First-principles data

LiLa2AgO2Se2 (P-4m2), on the lattice of LiLa2AgO2S2 by r²SCAN => calculated band gap 2.65 eV
C7H3ClN2O2 (No. 2), at 3 GPa by GW (G0W0@HSE06) => calculated band gap 5.46 eV